Computed values

According to r2SCAN, MoNi6Au in P4/mmm has a Mo 4d partial density of states at the Fermi level per eV per Mo atom of 0.53, a Ni 3d partial density of states at the Fermi level per eV per Ni atom of 0.40 and an Au 5d partial density of states at the Fermi level per eV per Au atom of 0.20.
At the r2SCAN level, Au2Ga in Cmc21 (remark: metallic, and in good metals electrons carry most of the heat) shows a B/G ratio of 4.28, a compressional wave velocity of 3.27 km s⁻¹, a speed of sound (transverse waves) of 1.38 km s⁻¹, a vm of 1.56 km s⁻¹, a Debye temperature of 180 K and an amorphous limit of the lattice thermal conductivity of 0.50 W/(m K).
At the r2SCAN level, ScRh6Si4 in P-6m2 shows an unscreened plasma frequency of 3.18 eV, a Fermi-surface rms average of vF of 4.01 ×10⁵ m/s, a ρ0λ product of 21.5 ×10⁻¹⁶ Ω m², a lowest Drude plasma frequency of 2.94 eV, a Drude plasma energy (maximum over directions) of 3.61 eV and a resistivity × MFP along the best axis of 17.7 ×10⁻¹⁶ Ω m².
At the r2SCAN+rVV10 level, Ac2HgO2 in I4/mmm shows a Hg 5d partial density of states at the Fermi level per eV per Hg atom of 0.008, an Ac 6d partial density of states at the Fermi level per eV per Ac atom of 0.58, an Ac 5f partial density of states at the Fermi level per eV per Ac atom of 0.14 and an O 2p partial density of states at the Fermi level per eV per O atom of 0.089.
At the r2SCAN level, SrCa2MgRh in P4/mmm shows a Rh-site Vzz of -8.18 ×10²¹ V/m² and a ηQ(Rh) of 0.00.
At the r2SCAN level, Fe2Rh5Pd in I4/mmm shows a B0 of 236 GPa.
At the r2SCAN level, CrFe2Ru in P4/mmm shows a formation enthalpy of 0.10 eV/atom.
According to r2SCAN, HfZr2In in P4/mmm has an average volume per atom of 22.0 A^3/atom.